Calculated properties

crystal; symmetry; system; functional; result
2H-aluminum nitride; -; Fe on the Al site, charge 0, spin 5/2, about C3v symmetry, nucleus: N with 3 Al at 1.88 to 1.89 Å and 1 Fe at 1.95 Å, 1.95 Å from the atom with the most spin, mean of 3 alike; HSE; "isotropic ¹⁴N hyperfine coupling a 3.72 MHz; axial ¹⁴N hyperfine coupling b (A∥ = a + 2b) 0.88 MHz; quadrupole coupling eQVzz/h of ¹⁴N 0.23 MHz; field-gradient asymmetry η 0.24; net spin on the atom (in its Voronoi cell) 0.169 electrons; net s spin on the atom (in its PAW sphere) 0.008 electrons"
zinc-blende boron nitride; -; Cu on the B site, charge -1, spin 1/2, about Cs symmetry, nucleus: N with 3 B at 1.49 to 1.51 Å and 1 Cu at 1.82 Å, 1.82 Å from the atom with the most spin; DD-PBE0 on HSE06 geometries; "isotropic ¹⁴N hyperfine coupling a 4.53 MHz; axial ¹⁴N hyperfine coupling b (A∥ = a + 2b) 4.11 MHz; quadrupole coupling eQVzz/h of ¹⁴N -1.95 MHz; net spin on the atom (in its Voronoi cell) 0.061 electrons"
wurtzite GaN; P63mc; Ca on Ga's site next to In on Ga's site, charge +1, spin 1, about Cs symmetry, nucleus: N with 4 Ga at 1.93 to 1.95 Å, 2.89 Å from the atom with the most spin, mean of 2 alike; PBEsol on HSE06 geometries; "isotropic ¹⁴N hyperfine coupling a 0.80 MHz; axial ¹⁴N hyperfine coupling b (A∥ = a + 2b) 1.31 MHz; quadrupole coupling eQVzz/h of ¹⁴N 0.31 MHz; net spin on the atom (in its Voronoi cell) 0.058 electrons"